First-principles data

Q: What does MACE-MPA-0 (machine-learned potential) give for substitutional Pd on the Sn site in anatase-type tin dioxide [I41/amd] (on 1 of 10 sublattice sites)?
A: The substitution energy E_sub is 4.25 eV.

Task: estimate the PET-OMAD-S (machine-learned potential) result for Sb on a lattice site (site 1 of 2) in germanium-III (on 1 of 24 sublattice sites).
Answer: substitution energy E_sub 0.35 eV

Task: estimate the PBE+D3(BJ) result for substitutional S on the Se site (next to 2 Hf and 1 Ta) in TaHfSe2Te2 [Pm] (on 1 of 8 sublattice sites).
Answer: substitution energy E_sub -0.53 eV

Q: What does WC give for Si substituting for Ag in Ag [Fm-3m] (1 in 27) (remark: doubtful: it includes the strain energy of another functional's geometry)?
A: The substitution energy E_sub is 0.34 eV.